Computed values

AlRu in No. 221, vacancies created by randomly removing Al atoms, 24% Al-site defects, equivalent to 11.8 in every 100 lattice sites, spins initialized ferromagnetically, lattice vibrations neglected, direction-averaged by LDA + Kubo-Greenwood on PBEsol geometries (remark: relaxed without spin) → ρ_0↑ (↑ = spin parallel to the starting moments) 150 uOhm cm, residual electrical resistivity of the down-spin subband alone (initial moments taken as spin up) 150 uOhm cm
V3Si in Pm-3n, randomly placed V vacancies, 6.2 per 100 lattice sites, or 8% of the V sites, begun with parallel moments, atoms at rest, averaged over directions by LDA + Kubo-Greenwood on PBEsol geometries → ρ_0↑ (↑ = spin parallel to the starting moments) 210 uOhm cm, residual electrical resistivity of the down-spin subband alone (initial moments taken as spin up) 210 uOhm cm